DFT results

crystal; space group; case; method; surface energy per unit area [J m⁻²]
(101)-oriented TlCuMg17Cd5S24 surface; P1; -; r2SCAN; 0.6
barium cadmium beryllium oxide (BaCd2BeO4); I-42m; (110) slab; r2SCAN; 0.8